DFT results

Fe(CH5N)(H2O)5³⁺ (aq), octahedral, sextet, ligand bound by 1 amine N; ligand, in any protonation state: methylamine by ωB97M-V/SMD//B3LYP-D4 with no outer waters → Fe–N(amine) Wiberg bond index 0.35, smallest Fe–O(water) Wiberg bond index (WBI) 0.22, maximum Fe–OH₂ Wiberg bond index 0.26